DFT results

Ca1 Co1 Ni1 P2 (I-4m2)
functional: DFT (PBE)
theoretical VBM–CBM gap: 0.00 eV

C8 Si7 Ti1 (P3m1), -1.5% biaxial strain in the (0001) plane
functional: DFT-LDA
theoretical VBM–CBM gap: 0.65 eV

Ba1 O6 Sr1 Zr2 (Amm2), started as Cm
functional: SevenNet-l3i5 (machine-learned potential)
E_f: -3.21 eV atom⁻¹

Ni1 Pd1 Si2 (P21/m)
functional: SevenNet-l3i5 (machine-learned potential)
G_Hill: 33.77 GPa
E_VRH: 94.50 GPa

Cd4 S1 Se5 Zn2 (P3m1)
functional: r2SCAN meta-GGA
electron effective mass m*: 0.11 mₑ

Hf3 N4 O6 Ti3 (Cm), -1.2% biaxial strain in the (001) plane
functional: r2SCAN meta-GGA
remark: doubtful
elastic strain energy: 5.113 meV/atom

Br6 Gd4 S3 (C2/c)
functional: PBE+U
E_f: -2.28 eV atom⁻¹

LaFe4P12 (Im-3), -2.4% uniaxial strain along [111], other dimensions held
functional: PW91
N(E) within ~0.4 eV of EF: 0.299 states/eV per atom

L12 PdAu3 (Pm-3m), +3% uniaxial strain along [001], other dimensions held
functional: PBE+SOC
theoretical VBM–CBM gap: 0.00 eV

Au1 Mg3 (P63/mmc)
functional: PBE+D3(BJ)
theoretical VBM–CBM gap: 0.00 eV

Se1 Te1 Zn2 (Pm), -1.5% biaxial strain in the (001) plane
functional: r2SCAN meta-GGA
harmonic average of the effective mass of holes over crystal directions: 0.259 mₑ
elastic strain energy: 4.683 meV/atom
direction-averaged in-plane stress σip (positive for tension): -1.904 GPa

Cu5 Mn1 (P2/m), +0.75% uniaxial strain along [001]
functional: DFT (PBE)
a: 4.472 Å
b lattice parameter: 2.599 Å
lattice parameter c: 6.395 Å
mass per unit volume: 8.326 g/cm³
mean nearest-neighbour distance: 2.578 Å
minimum first-shell coordination distance d_min of Cu: 2.567 Å